According to DFT-PBEsol, HgNaS₄Sb in I-4 (remark: without LO-TO splitting) has a highest optical phonon frequency at Γ of 366 cm-1.
At the DFT-PBEsol level, Al₂Cu₂STe₃ in C2 shows a bulk modulus B of 64 GPa.
At the hybrid DFT (HSE06) level, AlCoIrTi in F-43m (12 GPa) shows a cell volume per atom of 13 A^3/atom.
At the DFT-PBEsol level, Ag₃Pd in I4/mmm (remark: without LO-TO splitting) shows a highest optical phonon frequency at Γ of 194 cm-1.
At the DFT (r2SCAN) level, B₄GaMo in P6/mmm shows a density of states within about 0.2 eV of the Fermi energy of 0.352 states/eV per atom, an unscreened plasma energy averaged over polarisation directions of 5.890 eV, a bare in-plane plasma frequency ω_p,ab of 5.875 eV, an intraband plasma frequency ω_p (E ∥ c) of 5.921 eV, a directionally averaged resistivity–mean free path product of 9.183 10⁻¹⁶ Ω m² and a ρ_0λ within the basal plane of 9.303 10⁻¹⁶ Ω m².
According to hybrid DFT (HSE06), BrClH₂K₄ in P2/m ((001) biaxial strain, ε = +1.5%) (remark: without LO-TO splitting) has a highest optical phonon frequency at Γ of 588 cm-1.
At the GAM level, Ga₂S₄Sb in I4/m shows a lowest zone-center optical phonon frequency (negative if imaginary) of -36.64 cm-1.
According to DFT-PBEsol, CdNiRhSn in F-43m has a calculated VBM–CBM gap of 0.0 eV.